- aqueous [La(C2H4NO2)(H2O)8]²⁺, tricapped trigonal prismatic, singlet, ligand bound by 1 carboxyl O; ligand, in any protonation state: glycinate: ωB97M-V/SMD//B3LYP-D4 with no outer waters WBI of the La–O bond to the ligand's carboxyl group 0.26, smallest La–O(water) Wiberg bond index (WBI) 0.22, La–H₂O Wiberg bond order (highest value) 0.29
- aqueous [La(C2H3O2)(H2O)8]²⁺, tricapped trigonal prismatic, singlet, ligand bound by 1 carboxyl O; ligand, in any protonation state: acetate: ωB97M-V/SMD//B3LYP-D4 with no outer waters WBI of the La–O bond to the ligand's carboxyl group 0.30, smallest La–O(water) Wiberg bond index (WBI) 0.23, La–H₂O Wiberg bond order (highest value) 0.26